DFT results

## C11H16ClN3O6S2 in P-1
r2SCAN+rVV10 results
electron DOS effective mass: 13 m_0
electron effective density of states (Nc) at 300 K: 1.2e+21 cm^-3
energy offset of the second conduction band from the first: 0.01 eV
hole eff. mass: 19 m_0
m*_DOS,h: 12 m_0
effective density of states in the valence band at 300 K: 1e+21 cm^-3

## orthorhombic BaEu₂ZnO₅ in #62
r2SCAN results
electron DOS effective mass: 8.2 m_0
electron effective density of states (Nc) at 300 K: 5.8e+20 cm^-3
energy of the next same-spin conduction band above the lowest conduction band: 0.00 eV
energy of the opposite-spin conduction band minimum above the CBM: 3.25 eV
hole eff. mass: 2.7 m_0
m*_DOS,h: 4.6 m_0

## monoclinic K₃Sr₂PaTe₆ in #12
r2SCAN+rVV10 results
electron DOS effective mass: 24 m_0
electron effective density of states (Nc) at 300 K: 2.9e+21 cm^-3
energy offset of the second conduction band from the first: 0.12 eV
hole eff. mass: 2.8 m_0
m*_DOS,h: 6.8 m_0
effective density of states in the valence band at 300 K: 4.4e+20 cm^-3

## orthorhombic Sr₂LaInSe₅ in #36
r2SCAN+rVV10 results
electron DOS effective mass: 0.29 m_0
electron effective density of states (Nc) at 300 K: 3.9e+18 cm^-3
energy offset of the second conduction band from the first: 0.47 eV
hole eff. mass: 1.7 m_0
m*_DOS,h: 3.9 m_0
effective density of states in the valence band at 300 K: 2e+20 cm^-3